DFT (r2SCAN) gives Ta<sub>2</sub>Nb<sub>3</sub>W<sub>2</sub> (space group C2/m) a formation energy per atom of -0.04 eV atom⁻¹. HSE06 + SOC gives Bi<sub>3</sub>InSe<sub>6</sub> (space group R3m) an average electron effective mass of 0.20 m_0. DFT (r2SCAN) gives Ti<sub>4</sub>Cr<sub>2</sub>Ge<sub>3</sub>C<sub>3</sub> (space group C2/c) a titanium 3d occupation number per atom of 2.9, a DOS-weighted average of E − E<sub>F</sub> over occupied Ti 3d states of -2.82 eV, a chromium 3d occupation number per atom of 5.0, a DOS-weighted average of E − E<sub>F</sub> over occupied Cr 3d states of -2.72 eV, a germanium 4s occupation number per atom of 1.4 and a DOS-weighted average of E − E<sub>F</sub> over occupied Ge 4s states of -8.96 eV. DFT (r2SCAN) gives PuFeC<sub>2</sub> (space group P4/nmm) a calculated E<sub>g</sub> of 0.00 eV. r²SCAN+rVV10 gives K3La2YSe6 (space group C2/m) a selenium 4p occupation number per atom of 4.9 and a mean energy of the filled selenium 4p states measured from the valence band edge of -1.19 eV. hybrid DFT (HSE06) gives Cs<sub>3</sub>PaU<sub>2</sub>O<sub>9</sub> (space group P-3m1) a calculated direct band gap of 3.86 eV. DFT (r2SCAN) predicts that Ba5Mg4In (space group P4/mmm) has a volume-normalised absorption cross-section of a small spherical particle in water over 400–700 nm of 29 μm²/μm³ and a volume-normalised absorption cross-section of a small spherical particle in water over 700–1350 nm of 9.9 μm²/μm³. r²SCAN+rVV10 gives Sc<sub>3</sub>In<sub>3</sub>TiSe<sub>8</sub> (space group R-3m) a real permittivity ε′ at 633 nm of 9.5 and an absorptive part ε<sub>2</sub> of the complex permittivity for 633 nm light of 5.8. DFT (r2SCAN) gives AgInCr<sub>2</sub>O<sub>8</sub>·2H<sub>2</sub>O (space group P-1) a V<sub>zz</sub>(Ag) of 8.77 ×10²¹ V/m², an asymmetry parameter η of the Ag EFG tensor of 0.80, a V<sub>zz</sub>(In) of 1.05 ×10²¹ V/m², an asymmetry parameter η of the In EFG tensor of 0.91, a magnitude of e²qQ/h at the In site of 19.6 MHz and a highest nuclear quadrupole resonance frequency of indium of 3.03 MHz. r²SCAN+rVV10 gives SiH<sub>2</sub>Cl<sub>6</sub> (space group C2/c) a calculated E<sub>g</sub> of 6.12 eV. DFT (r2SCAN) predicts that SrAu<sub>4</sub>In<sub>6</sub> (space group I-42m) has a product of resistivity and electron mean free path along the least favourable axis of 26.5 ×10⁻¹⁶ Ω m². r²SCAN+rVV10 gives BaCdSn<sub>2</sub>F<sub>8</sub> (space group P2/m) a V<sub>zz</sub>(Ba) of 8.57 ×10²¹ V/m², an asymmetry parameter η of the Ba EFG tensor of 0.75, a magnitude of e²qQ/h at the Ba site of 48.9 MHz, a highest nuclear quadrupole resonance frequency of barium of 26.6 MHz, a V<sub>zz</sub>(Cd) of -17.1 ×10²¹ V/m² and an asymmetry parameter η of the Cd EFG tensor of 0.51. DFT (r2SCAN) gives MgZr2Nb (space group P4/mmm) a Zr 4d partial density of states at the Fermi level per eV per Zr atom of 0.99 and a Nb 4d partial density of states at the Fermi level per eV per Nb atom of 1.11. DFT (r2SCAN) gives CaCu<sub>6</sub>Sn<sub>2</sub> (space group P4/mmm) a Fermi-level density of states of 0.33 per eV per atom. DFT (r2SCAN) predicts that Sr<sub>3</sub>EuRhO<sub>6</sub> (space group R-3c) has a ΔE to next VB (same spin) of 0.00 eV. r²SCAN+U gives Rb2CeCuF8 (space group P-1) a magnetic polarization J of 0.059 T.